Simulation summary

We ran harmonic transition-state theory on RPBE//rev-vdW-DF2 on the reaction CH3CH2I* → CH2CH2I* + H* on Ir(111) precovered with 4.8 I per nm² (1.03 nm² cell) (remark: the layer rearranges into a higher form than its reference, and a lower one may exist) and found that its base-10 logarithm of the per-site reverse rate constant in s⁻¹ at 300 °C and unit coverages is 6.0 and its decadic logarithm of the reactive sticking coefficient at 300 °C in the absence of blocking by the layer is -21.1.
When the decomposition of Si<sub>3</sub>H<sub>8</sub>* to SiH<sub>3</sub>SiH<sub>2</sub>* + SiH<sub>3</sub>* on acac-covered Ni/Si-terminated NiSi(111) at 1.9 acac/nm² (1.54 nm² cell, acac: acetylacetonate) is calculated with harmonic transition-state theory on rev-vdW-DF2 (remark: this method missed its lab check on clean surfaces' barriers; the surface itself rearranges; only an estimate, as no saddle converged), the base-10 logarithm of the per-site reverse rate constant in s⁻¹ at 300 °C and unit coverages is -5.2 and the decadic logarithm of the reactive sticking coefficient at 300 °C in the absence of blocking by the layer is -8.7.